HISS+SOC run on PbZn3S4 (space group P-43m) finished: calculated smallest direct gap = 2.514 eV, hole mass (harmonic mean over directions) = 0.806 m_e
WC run on tetragonal NbW₃ (space group P4/mmm, tetragonal) (remark: doubtful: it includes the strain energy of another functional's geometry) finished: energy relative to the Fm-3m structure = 9.49 meV/atom
HSE06 hybrid DFT run on rhombohedral Sc₄Au₃In (space group R-3m, rhombohedral), at a pressure of 3 GPa finished: calculated band gap = 0.00 eV
HSE06 hybrid DFT run on zincblende InSb (space group F-43m, cubic), uniaxial [110] strain of -1% (remark: doubtful: the k-mesh, or the interpolation on it, may be too coarse) finished: calculated smallest direct gap = 0.323 eV, uniaxial stress, positive in tension = -0.728 GPa [experiment: unstrained InSb (sphalerite, F-43m): band gap 0.17 eV (300 K, direct)]
DFT (PBEsol) run on Mg2SnPbS2Se2 (space group Cm), +1% uniaxial strain along [001] finished: lowest optical phonon at the zone centre (negative if imaginary) = 55.33 cm⁻¹
DFT (PBEsol) run on tetragonal YAuNiGe₂ (space group I-4m2, tetragonal) finished: resistivity times mean free path, ρλ (in the basal plane) = 16.43 10⁻¹⁶ Ω m², resistivity times mean free path, ρλ (along c) = 9.408 10⁻¹⁶ Ω m², Poisson's ratio (Hill average) = 0.353, longitudinal speed of sound in a polycrystal = 4.315 km/s, transverse speed of sound in a polycrystal = 2.058 km/s, elastic Debye temperature = 265.9 K
r2SCAN meta-GGA run on trigonal Mg₃Cd₃Se₂Te₄ (space group P3m1, trigonal), under biaxial strain of -1% in the (0001) plane finished: lowest optical phonon at the zone centre (negative if imaginary) = 20.35 cm⁻¹, mean electronic relative permittivity = 5.851, long-wavelength refractive index (mean over directions) = 2.419
DFT (PBEsol) run on cubic ZnIr₂S₄ (space group Fd-3m, cubic) finished: hole mass (harmonic mean over directions) = 1.064 m_e, shear modulus (Hill average) = 50.87 GPa, Young's modulus (Hill average) = 133.8 GPa, elastic constant C11 = 184.0 GPa, elastic constant C12 = 88.63 GPa